DFT results

Within r²SCAN+rVV10, Bi2InHgCs2 (space group Ibam, orthorhombic) is found to have a ρ of 6.86 g/cm3, an energy relative to competing phases of 1 meV atom⁻¹, a cohesive energy of 2.11 eV atom⁻¹ and a total density of states (TDOS) at E_F of 0.10 per eV per atom.
Ni33Cs2Ge15 (space group P4/mmm, tetragonal) was studied in r²SCAN+rVV10, where its net spin moment equals 0.00 Bohr magnetons per atom.
CdLiNaSiSe4 (space group Pc, monoclinic) was studied in HSE06+D3, where its calculated E_g (direct) equals 2.79 eV, its calculated E_gap with SO coupling equals 2.78 eV, its ρ equals 4.09 g/cm3 and its energy relative to competing phases equals 38 meV atom⁻¹.
alpha-Zr5Si4 was studied in r2SCAN, where its calculated energy gap equals 0.00 eV.